DFT results

Crystal, Symmetry, System, Functional, Remark, Base-10 logarithm of the number of vacancies per host atom needed to bind half of the bromine atoms at 100 °C, Base-10 logarithm of the number of vacancies per host atom needed to bind half of the bromine atoms at 400 °C, Base-10 logarithm of the number of vacancies per host atom needed to bind half of the bromine atoms at 800 °C
Ni2Si, Pnma, "Br trapped at a vacancy of Ni, the lowest of the inequivalent Ni sites", r2SCAN+rVV10 on rescaled r2SCAN geometries, "not checked against measurements; the whole cell distorts with the interstitial, so it may depend much on the cell's size; the small cell strains the interstitial, raising its energy; includes the vacancy's move to another kind of site", -42.1, -23.3, -14.6